Computed values

Calculations on RbI2 (I4/mmm) with PET-OMAD-S (machine-learned potential) yield an atomic volume of 47.2 Å3/atom. Calculations on Cd5SeTe4 (R3m) (-3% biaxial strain in the (0001) plane) with Stillinger-Weber (force field) (remark: without LO-TO splitting) yield a highest-frequency Γ mode without LO–TO splitting of 244 cm^-1. Calculations on tetragonal WCu₂Ni (#139) with SevenNet-0 (machine-learned potential) (remark: without LO-TO splitting) yield a highest-frequency Γ mode without LO–TO splitting of 220 cm^-1. With r²SCAN, we obtain for triclinic In₄S₂Te₃Se (#1) (+1% biaxial strain in the (010) plane) a theoretical lowest direct bandgap of 1.407 eV. With r²SCAN+rVV10, we obtain for trigonal HfMoS₃Te (#156) (+1.6% biaxial strain in the (0001) plane, other dimensions held) a density of electronic states g(E) within roughly 0.2 eV on either side of the Fermi level of 0.319 states/eV per atom, an energy difference ΔE with respect to the unstrained lattice of 7.356 meV/atom and a direction-averaged in-plane stress σ_ip (positive for tension) of 3.276 GPa. Calculations on Ti2WIn (P4/mmm) (+3% uniaxial strain along [110], other dimensions held) with r²SCAN yield a ⟨d_NN⟩ of 2.779 Å, a shortest In–neighbor distance in the first coordination shell of 2.937 Å and a largest In–ligand distance in the first coordination shell of 3.342 Å. Calculations on Rb2TiBr4Cl2 (I4/mmm) with DFT-LDA yield a theoretical E_gap of 1.28 eV. With GGA-PBEsol, we obtain for Ni3C (R-3c) (+2% uniaxial strain along [11-20]) an atomic volume of 9.5 Å3/atom.